Computed values

When a Ga atom (bonded to 4 O; 3.71 Å from the defect) at interstitial H (charge -1; as H on metal; nearest metals Ga at 1.5 Å, Ga at 2.7 Å, Ga at 2.8 Å, Ga at 2.9 Å and Ga at 3.1 Å) in amorphous oxide of In and Ga in the atomic ratio 1:5 is calculated with DFT (r2SCAN) (remark: not checked against measurements; a learned potential made the glass; usually not the lowest form at this charge; without the cell's charged background, about 0.2 eV higher per unit of positive charge; with the core hole its sign may differ), the initial-state Ga 1s binding-energy shift (relative to its element's mean in the defect-free film) is 0.39 eV and the initial-state Ga 1s binding-energy shift (relative to the same atom without the defect) is -0.09 eV.
We ran DFT (r2SCAN) on a Ga atom (bonded to 4 O; 2.66 Å from the defect) at interstitial H (charge -1; as a hydroxyl; nearest metals Ga at 2.4 Å, Ga at 2.5 Å, Ga at 2.7 Å, Ga at 2.7 Å and Ga at 2.8 Å) in amorphous form of Ga2O3 (remark: not checked against measurements; a learned potential made the glass; metals trap two of the electrons; without the cell's charged background, about 0.2 eV higher per unit of positive charge; with the core hole its sign may differ) and found that its initial-state Ga 1s binding-energy shift (relative to its element's mean in the defect-free film) is 0.25 eV and its initial-state Ga 1s binding-energy shift (relative to the same atom without the defect) is 0.14 eV.
When a Ga atom (with a share of the trapped electrons; neighbours O at 1.87, 1.92 and 1.93 Å; nearest metal Ga at 2.64 Å; 1.58 Å from the defect) at an O vacancy (charge 0; the missing O was bonded to 3 Ga; nearest metals Ga at 1.6 Å, Ga at 1.7 Å, Ga at 2.4 Å, Zn at 3.0 Å and Zn at 3.4 Å) in amorphous Ga-Zn oxide (Ga:Zn = 1:1) is calculated with DFT (r2SCAN) (remark: not checked against measurements; a learned potential made the glass; with the core hole its sign may differ), the initial-state Ga 1s binding-energy shift (relative to its element's mean in the defect-free film) is 0.31 eV and the initial-state Ga 1s binding-energy shift (relative to the same atom without the defect) is 0.13 eV.
When a Ga atom (bonded to 4 O; 3.07 Å from the defect) at an O vacancy holding one H (charge +1; as H on metal; the missing O was bonded to 3 Ga; nearest metals Ga at 1.6 Å, Ga at 2.0 Å, Ga at 3.0 Å, Ga at 3.1 Å and Zn at 3.3 Å) in amorphous oxide of Ga and Zn in the atomic ratio 5:1 is calculated with DFT (r2SCAN) (remark: not checked against measurements; a learned potential made the glass; includes a lasting rearrangement of the glass; without the cell's charged background, about 0.2 eV higher per unit of positive charge; with the core hole its sign may differ), the initial-state Ga 1s binding-energy shift (relative to its element's mean in the defect-free film) is -0.23 eV and the initial-state Ga 1s binding-energy shift (relative to the same atom without the defect) is 0.11 eV.